{"compound": "Ba2MgS2Cl2", "space_group": "I4/mmm", "method": "DFT-r2SCAN", "crystallographic density Dx [g/cc]": 3.702, "⟨dNN⟩ [Å]": 2.771, "a [Å]": 4.942, "unit cell dimension c [Å]": 15.94, "avg. 1NN shell distance (Cl site) [Å]": 2.843}